Calculated properties

a free-standing (101) film of 4 cation layers cut from anatase (I41/amd) TiO2, in-plane lattice relaxed, with areas as cut, bare by r2SCAN+rVV10 (remark: not checked against measurements; these methods wrongly put other TiO2 phases below rutile) -> energy with the rutile-structured bulk (P42/mnm) taken as zero 246.6 meV per cation, total energy of the uncleaved crystal relative to that of bulk rutile (space group P42/mnm) -4.3 meV per cation